First-principles data

rev-vdW-DF2 gives the band of the antisymmetric Hf-O stretch of O bonded to three Hf (the 3rd highest in wavenumber of 3 such; one mode per cell) at the reacting site after the step O-H* + O-HfCl3* → (O)2HfCl2* + HCl (earlier: HfCl4 binds at O-H and loses Cl as HCl; one surface proton had also moved) on hydroxylated m-HfO2(001) with 7.6 bridging OH/nm² (A_cell = 1.1 nm²) (remark: not checked against measurements; the product may have lower forms; less sure, as it couples to atoms that were held) an infrared intensity (per cell, field normal to the surface) of 0.1 km/mol. rev-vdW-DF2 predicts that the band of the wag of SiH2 bonded to N and O (mixed with the C-C stretch of CH3 bonded to C; one mode per cell) at the reacting site after the step O-SiMe3* + SiH2(NEt2)2 → O-SiH2(NEt2)* + SiMe3(NEt2) (earlier: SiMe3(NMe2) binds at O-H and loses NMe2 as HNMe2) on hydroxylated α-cristobalite SiO2(101) (single silanols, 4.9 OH/nm²) (A_cell = 1.6 nm²) (remark: not checked against measurements; the product may have lower forms) has an infrared intensity (per cell, field normal to the surface) of 3.0 km/mol. PBEsol predicts that the band of the bend of CH bonded to two C and two Ru (mixed with the bend of CH bonded to two C and Ru; the higher in wavenumber of 2 such; one mode per cell) at the reacting site after the step RuCp2 → Ru(C5H5)* + C5H5* on bare ruthenium (0001) substrate (A_cell = 1.0 nm²) (remark: not checked against measurements; the product may have lower forms) has an infrared intensity (per cell, field normal to the surface) of 0.1 km/mol. PBEsol predicts that the band of the scissor of SiH2 bonded to two O (one mode per cell) at the reacting site after the step O-H* + O-SiH3* → (O)2SiH2* + H2 (earlier: SiH3(NiPr2) binds at O-H and loses NiPr2 as HNiPr2) on amorphous InGaZnO4 with 6.9 OH per nm² (1.2 nm² cell) (remark: not checked against measurements; one small patch, and a learned potential made the glass; the product may have lower forms; rough, from few k-points) has an infrared intensity (per cell, summed over both in-plane directions) of 200 km/mol. rev-vdW-DF2 gives the band of the umbrella of CH3 bonded to C (6 modes per cell) at the reacting site after the step Si-H* + Mo(NtBu)2(NMe2)2 → Si-Mo(NtBu)2(NMe2)* + HNMe2 on Si(100)-(2×1), with one H on each dimer atom (1.2 nm² cell) (remark: not checked against measurements; the product may have lower forms) an infrared intensity (per cell, field normal to the surface) of 8.6 km/mol. r²SCAN+rVV10 gives the band of the bend of NH bonded to two Si (mixed with the torsion of OH bonded to Si; the lower in wavenumber of 2 such; one mode per cell) at the reacting site before the step O-H* + Hf(NMe2)4 → O-Hf(NMe2)3* + HNMe2 on β-phase Si3N4 (0001) surface with areal densities of 6.0 OH/nm² and 6.0 NH/nm² (A_cell = 1.5 nm²) (remark: not checked against measurements) an infrared intensity (per cell, field normal to the surface) of 4.4 km/mol. r²SCAN+rVV10 predicts that the band of the Ta-Cl stretch of Cl bonded to Mo and Ta (mixed with the symmetric Mo-Cl stretch of Cl bonded to three Mo; one mode per cell) at the reacting site after the step TaCl5 → TaCl4* + Cl* on bare molybdenum (110) substrate (A_cell = 1.1 nm²) (remark: not checked against measurements; the product may have lower forms) has an infrared intensity (per cell, field normal to the surface) of 2.2 km/mol. rev-vdW-DF2 predicts that the band of the symmetric Hf-O stretch of O bonded to two Al and Hf (mixed with the skeletal bend at Al bonded to six O; symmetric Al-O stretch of O bonded to two Al and Hf; one mode per cell) at the reacting site after the step O-H* + (O)2HfCl2* → (O)3HfCl* + HCl (earlier: HfCl4 binds at O-H and loses Cl as HCl, then the grafted group loses Cl as HCl to another O-H) on hydroxylated (0001) surface of α-Al2O3 at a bridging OH coverage of 15.3 nm⁻² (A_cell = 1.4 nm²) (remark: not checked against measurements; the product may have lower forms) has an infrared intensity (per cell, field normal to the surface) of 160 km/mol. rev-vdW-DF2 gives the band of the wag of NH2 bonded to Al (mixed with the torsion of NH2 bonded to Al; 5 modes per cell) at the reacting site before the step N-H* + MoO2Cl2 → N-MoO2Cl* + HCl on saturated AlN(10-10) with one Al–NH2 bond per topmost Al and one N–H bond per topmost N (A_cell = 0.9 nm²) (remark: not checked against measurements; less sure, as it couples to atoms that were held) an infrared intensity (per cell, field normal to the surface) of 3.7 km/mol. r²SCAN+rVV10 predicts that the band of the Al-C stretch of CH3 bonded to Al (mixed with the rock of CH3 bonded to Al; one mode per cell) at the reacting site after the step AlMe3 → AlMe2* + Me* on bare Rh(111) (1.0 nm² cell) (remark: not checked against measurements; the product may have lower forms) has an infrared intensity (per cell, field normal to the surface) of 31 km/mol.